{"formula": "Si1 W1 Zr1", "sg": "Pnma", "case": "(101) surface plane", "xc": "GGA-PBEsol", "electron work function [eV]": 3.8}
{"formula": "YSb3Se6", "sg": "P21/m", "xc": "HSE", "calculated lowest direct bandgap [eV]": 1.07, "calculated band gap in the presence of spin-orbit coupling [eV]": 0.95}
{"formula": "La2Be2GeO7", "sg": "P-421m", "case": "neutral Be vacancy, Be-rich", "xc": "r²SCAN", "defect formation energy [eV]": 7.9}
{"formula": "tricalcium aluminate (Ca3Al2O6)", "sg": "I4/mmm", "xc": "a search for hops corrected in HSE06 (with a learned potential, which alone relaxed some or all structures)", "HSE06 migration barrier of interstitial Cu along the lowest-energy path [eV]": 0.605}
{"formula": "N16 Na1 Nb15", "sg": "Fmm2", "xc": "r²SCAN", "ρ [g cm⁻³]": 7.99, "energy above the convex hull of competing phases [meV per atom]": 44, "energy of cohesion [eV atom⁻¹]": 6.70, "electronic density of states at the Fermi level N(EF) [per eV per atom]": 0.25}
{"formula": "Mn3Sn2Ge", "sg": "P6/mmm", "xc": "r²SCAN", "mean formation energy of a set of vacancies [eV]": 1.55}
{"formula": "AlZr3N2", "sg": "P63/mmc", "case": "(10-10) surface", "xc": "r²SCAN", "Ead (intact H2, r2SCAN) [eV]": -0.28}
{"formula": "MgZnSn2As4", "sg": "I-4", "xc": "HSE", "calculated electronic band gap [eV]": 0.9}